According to r2SCAN ΔSCF, an In atom (neighbours O at 2.13, 2.15, 2.17 and 2.24 Å; H at 1.77 Å; nearest metal In at 3.08 Å; 1.77 Å from the defect) at interstitial H (charge -1; as H on metal; nearest metals In at 1.8 Å, In at 2.5 Å, In at 2.9 Å, Zn at 3.3 Å and Zn at 3.5 Å) in amorphous In-Ga-Zn oxide (In:Ga:Zn = 4:1:1) (remark: not checked against measurements; a learned potential made the glass; usually not the lowest form at this charge; includes a lasting rearrangement of the glass; without the cell's charged background, about 0.2 eV higher per unit of positive charge) has a ΔE_B(In 3d) with respect to the pristine-film In average of -0.20 eV.

According to HSE06 ΔSCF, an In atom (bonded to 4 O at 2.08 to 2.29 Å and 1 In at 3.00 Å; 2.0 Å from the defect's centre; 6.0 Å into the amorphous InGaZnO4 from the interface) at an O vacancy (charge 0; 6.4 Å into the amorphous InGaZnO4 from the interface) in a stack of amorphous InGaZnO4 capped with amorphous Al2O3 (remark: atoms' shifts narrowly missed their lab check; one small model of the interface) has an In 3d chemical shift relative to the same atom in the absence of the defect of -0.39 eV.

According to r2SCAN ΔSCF, an In atom (with a share of the trapped electrons; neighbours O at 2.08, 2.12, 2.13 and 2.22 Å; nearest metal In at 2.88 Å; 3.37 Å from the defect) at interstitial H (charge -1; as a hydroxyl; nearest metals In at 2.5 Å, Ga at 2.5 Å, Ga at 2.6 Å, Zn at 2.6 Å and In at 3.1 Å) in amorphous InGaZnO4 with a low mass density of 5.53 g cm⁻³ (remark: not checked against measurements; a learned potential made the glass; metals trap two of the electrons, and in HSE06 such forms are almost never as stable as charge +1; includes a lasting rearrangement of the glass; without the cell's charged background, about 0.2 eV higher per unit of positive charge) has a ΔE_B(In 3d) with respect to the pristine-film In average of -0.33 eV.

At the r2SCAN ΔSCF level, an In atom (neighbours O at 2.02, 2.05, 2.13 and 2.13 Å; nearest metal Zn at 3.04 Å; 2.29 Å from the defect) at an O vacancy (charge +2; the missing O was bonded to 1 In, 1 Ga and 2 Zn; nearest metals Zn at 2.0 Å, Ga at 2.1 Å, In at 2.3 Å, Zn at 2.8 Å and Zn at 3.0 Å) in amorphous In-Ga-Zn oxide (In:Ga:Zn = 5:1:6) (remark: not checked against measurements; a learned potential made the glass; without the cell's charged background, about 0.2 eV higher per unit of positive charge) shows a ΔE_B(In 3d) with respect to the pristine-film In average of 0.46 eV.

According to LAK ΔSCF on r2SCAN geometries, an In atom (neighbours O at 2.18, 2.28, 2.34, 2.39, 2.40 and 2.46 Å; H at 1.90 Å; nearest metal Ga at 3.04 Å; 1.9 Å from the defect) at interstitial H (charge -1; as H on metal; nearest metals In at 1.9 Å, In at 2.0 Å, Zn at 3.1 Å, Zn at 3.2 Å and In at 3.3 Å) in amorphous In-Ga-Zn oxide (In:Ga:Zn = 2:1:2) (remark: not checked against measurements; a learned potential made the glass; the structure isn't a minimum in HSE06; usually not the lowest form at this charge; without the cell's charged background, about 0.2 eV higher per unit of positive charge) has a ΔE_B(In 3d) with respect to the pristine-film In average of 0.19 eV.

At the r2SCAN ΔSCF level, an In atom (with a share of the trapped electrons; neighbours O at 2.11, 2.19, 2.27 and 2.34 Å; nearest metal Zn at 2.88 Å; 1.99 Å from the defect) at an O vacancy (charge 0; the missing O was bonded to 2 In and 2 Zn; nearest metals Zn at 1.7 Å, In at 2.0 Å, Zn at 2.3 Å, In at 2.5 Å and In at 3.2 Å) in amorphous In-Ga-Zn-O (In:Ga:Zn = 3:1:2) (remark: not checked against measurements; a learned potential made the glass; it may ionize in a larger cell) shows a ΔE_B(In 3d) with respect to the pristine-film In average of -0.54 eV.

At the LAK ΔSCF on r2SCAN geometries level, an In atom (neighbours O at 2.06, 2.17, 2.22, 2.24 and 2.40 Å; H at 1.80 Å; nearest metal Ga at 3.20 Å; 1.8 Å from the defect) at an O vacancy holding one H (charge +1; as H on metal; the missing O was bonded to 2 In and 2 Ga; nearest metals In at 2.0 Å, Ga at 2.3 Å, In at 2.3 Å, Ga at 2.4 Å and In at 2.9 Å) in amorphous In-Ga-Zn-O (In:Ga:Zn = 3:2:1) (remark: not checked against measurements; a learned potential made the glass; without the cell's charged background, about 0.2 eV higher per unit of positive charge) shows a ΔE_B(In 3d) with respect to the pristine-film In average of 0.00 eV.

According to LAK ΔSCF on r2SCAN geometries, an In atom (with a share of the trapped electrons; neighbours O at 2.14, 2.15, 2.17, 2.18 and 2.27 Å; nearest metal In at 3.12 Å; 2.39 Å from the defect) at an O vacancy (charge 0; the missing O was bonded to 3 In; nearest metals In at 1.9 Å, In at 2.4 Å, In at 3.1 Å, In at 3.7 Å and In at 3.8 Å) in am-In2O3 (remark: not checked against measurements; a learned potential made the glass; the structure isn't a minimum in HSE06; it may ionize in a larger cell; includes a lasting rearrangement of the glass) has a ΔE_B(In 3d) with respect to the pristine-film In average of -0.18 eV.

At the LAK ΔSCF on r2SCAN geometries level, the metal atom (of those within 4 Å) whose 1s level changes most at interstitial H (charge +1) in amorphous In-Ga-Zn oxide (In:Ga:Zn = 2:1:1) (remark: not checked against measurements; a learned potential made the glass; without the cell's charged background, about 0.2 eV higher per unit of positive charge; some sites include a lasting rearrangement of the glass) shows an avg. ΔBE(In 3d) (17 In sites, vs. mean In BE of the defect-free film) of 0.22 eV, an In 3d CLS (min. of 17 In sites, site BE minus average In BE in the defect-free film) of -0.17 eV, a maximum ΔE_B(In 3d) over 17 In-occupied sites, referenced to the mean for In in the defect-free film of 0.69 eV, an In 3d BE shift vs. the defect-free film's In mean (average of the 9 sites with 5 O as bonded neighbors) of 0.24 eV and an In 3d BE shift vs. the defect-free film's In mean (average of the 8 sites with 6 O as bonded neighbors) of 0.19 eV.

According to r2SCAN ΔSCF, a metal with a share of the trapped electrons at an O vacancy (charge 0) in non-crystalline In-Ga oxide of metal composition In:Ga = 1:2 (remark: not checked against measurements; a learned potential made the glass; some sites include a lasting rearrangement of the glass) has an avg. ΔBE(In 3d) (8 In sites, vs. mean In BE of the defect-free film) of -0.33 eV, an In 3d CLS (min. of 8 In sites, site BE minus average In BE in the defect-free film) of -0.72 eV, a maximum ΔE_B(In 3d) over 8 In-occupied sites, referenced to the mean for In in the defect-free film of 0.01 eV, a 1σ of the In 3d CLS (N = 8 sites with In as that atom) of 0.24 eV, an In 3d BE shift vs. the defect-free film's In mean (average of the 3 sites with 3 O as bonded neighbors) of -0.18 eV and an In 3d BE shift vs. the defect-free film's In mean (average of the 4 sites with 4 O as bonded neighbors) of -0.37 eV.

At the LAK ΔSCF on r2SCAN geometries level, an In atom (neighbours O at 2.06, 2.12, 2.14, 2.14 and 2.19 Å; nearest metal Zn at 3.13 Å; 2.67 Å from the defect) at an O vacancy (charge +2; the missing O was bonded to 2 In, 1 Ga and 1 Zn; nearest metals In at 2.0 Å, Zn at 2.2 Å, Ga at 2.3 Å, In at 2.7 Å and Zn at 3.3 Å) in amorphous In-Ga-Zn-O (In:Ga:Zn = 1:3:6) (remark: not checked against measurements; a learned potential made the glass; includes a lasting rearrangement of the glass; without the cell's charged background, about 0.2 eV higher per unit of positive charge) shows a ΔE_B(In 3d) with respect to the pristine-film In average of 0.12 eV.

At the HSE06 ΔSCF on r2SCAN geometries level, Va_P in zinc-blende indium(III) phosphide in No. 216 (charge -1, atom: In with 3 P at 2.59 to 2.74 Å and 1 In at 3.04 Å, 2.2 Å from the defect) (remark: such values missed their lab check, which had only other elements; one k-point can split like atoms by about 0.3 eV) shows an E_B(In 3d) − E_B(In 3d, perfect crystal) of -0.44 eV.

At the HSE06 ΔSCF on r2SCAN geometries level, an In atom (with a share of the trapped electrons; neighbours O at 2.10, 2.15, 2.17 and 2.29 Å; nearest metal Zn at 3.18 Å; 3.62 Å from the defect) at interstitial H (charge -1; as a hydroxyl; nearest metals Zn at 2.3 Å, Zn at 2.5 Å, Zn at 2.7 Å, In at 2.7 Å and In at 2.8 Å) in amorphous In-Ga-Zn oxide (In:Ga:Zn = 4:2:3) (remark: not checked against measurements; a learned potential made the glass; it may ionize in a larger cell; metals trap two of the electrons, and in HSE06 such forms are almost never as stable as charge +1; without the cell's charged background, about 0.2 eV higher per unit of positive charge) shows a ΔE_B(In 3d) with respect to the pristine-film In average of -1.23 eV.

At the HSE06 ΔSCF on r2SCAN geometries level, an In atom (with a share of the trapped electrons; neighbours O at 2.13, 2.14, 2.14 and 2.21 Å; nearest metal Zn at 2.66 Å; 2.18 Å from the defect) at an O vacancy (charge 0; the missing O was bonded to 1 In and 3 Zn; nearest metals Zn at 1.6 Å, Zn at 1.7 Å, In at 2.2 Å, Zn at 2.6 Å and Zn at 3.1 Å) in non-crystalline In-Zn oxide of metal composition In:Zn = 1:5 (remark: not checked against measurements; a learned potential made the glass) shows a ΔE_B(In 3d) with respect to the pristine-film In average of -0.35 eV.

According to HSE06 ΔSCF on r2SCAN geometries, an In atom (neighbours O at 2.06, 2.13, 2.15, 2.17 and 2.20 Å; nearest metal In at 3.19 Å; 2.5 Å from the defect) at interstitial H (charge +1; as a hydroxyl; nearest metals In at 2.5 Å, In at 2.7 Å, Zn at 2.8 Å, In at 2.9 Å and In at 3.0 Å) in amorphous In-Ga-Zn oxide (In:Ga:Zn = 5:1:3) (remark: not checked against measurements; a learned potential made the glass; without the cell's charged background, about 0.2 eV higher per unit of positive charge) has a ΔE_B(In 3d) with respect to the pristine-film In average of 0.34 eV.

At the r2SCAN ΔSCF level, an In atom (with a share of the trapped electrons; neighbours O at 2.09, 2.12 and 2.34 Å; nearest metal Zn at 2.95 Å; 3.65 Å from the defect) at interstitial H (charge -1; as a hydroxyl; nearest metals Zn at 2.7 Å, In at 2.7 Å, In at 2.8 Å, Zn at 2.8 Å and In at 3.0 Å) in non-crystalline In-Zn oxide of metal composition In:Zn = 1:1 (remark: not checked against measurements; a learned potential made the glass; it may ionize in a larger cell; metals trap two of the electrons, and in HSE06 such forms are almost never as stable as charge +1; includes a lasting rearrangement of the glass; without the cell's charged background, about 0.2 eV higher per unit of positive charge) shows a ΔE_B(In 3d) with respect to the pristine-film In average of -0.09 eV.

According to r2SCAN ΔSCF, an In atom (with a share of the trapped electrons; neighbours O at 2.13, 2.17, 2.29 and 2.42 Å; nearest metal Zn at 2.65 Å; 2.53 Å from the defect) at interstitial H (charge -1; as a hydroxyl; nearest metals In at 2.5 Å, Zn at 2.6 Å, In at 2.7 Å, In at 2.9 Å and In at 2.9 Å) in amorphous In-Zn oxide (In:Zn = 2:1) (remark: not checked against measurements; a learned potential made the glass; it may ionize in a larger cell; metals trap two of the electrons, and in HSE06 such forms are almost never as stable as charge +1; includes a lasting rearrangement of the glass; without the cell's charged background, about 0.2 eV higher per unit of positive charge) has a ΔE_B(In 3d) with respect to the pristine-film In average of -0.27 eV.

At the HSE06 ΔSCF on r2SCAN geometries level, an In atom (with a share of the trapped electrons; neighbours O at 2.16, 2.19, 2.29 and 2.33 Å; nearest metal In at 2.81 Å; 3.61 Å from the defect) at interstitial H (charge -1; as a hydroxyl; nearest metals In at 2.5 Å, Zn at 2.7 Å, In at 2.7 Å, In at 2.8 Å and In at 3.1 Å) in amorphous In-Ga-Zn-O (In:Ga:Zn = 3:1:1) (remark: not checked against measurements; a learned potential made the glass; it may ionize in a larger cell; metals trap two of the electrons, and in HSE06 such forms are almost never as stable as charge +1; includes a lasting rearrangement of the glass; without the cell's charged background, about 0.2 eV higher per unit of positive charge) shows a ΔE_B(In 3d) with respect to the pristine-film In average of -0.56 eV.